(111) surface of silicon with one Cl atop every top-layer Si atom, etch step (*Si)3SiCl + Cl2(g) → (*Si)2SiCl2 + *SiCl (Cl2 breaking the Si-Si back bond), 1.15 nm² surface cell by r2SCAN+rVV10 -> ΔZPE of adsorption before reaction 0.01 eV
amorphous SiO2 with 4.1 Si-CH3 per nm², etch step (*O)3Si(CH3) + HCl(g) → (*O)2SiCl(CH3) + *OH (HCl breaking the Si-O back bond), at the Si that starts bonded to O at 1.62, O at 1.64, O at 1.67 and C at 1.85 Å, whose 1.62 Å bond breaks, 1.45 nm² cell by r2SCAN+rVV10 (remark: one patch of a glass that a learned potential made; one site of one small amorphous model) -> ΔZPE for reactant adsorption 0.05 eV
fluorinated m-HfO2(-111) with 18.3 F/nm², ligand transfer F* + Si(CH3)4 → CH3* + SiF(CH3)3, which hands CH3 to a top Hf atom (originally bonded to 5 F and 3 O), 1.31 nm² surface cell by r2SCAN+rVV10 (remark: the starting site has a lower form; the surface is metastable, as it has a lower form) -> ΔZPE of adsorption before reaction 0.04 eV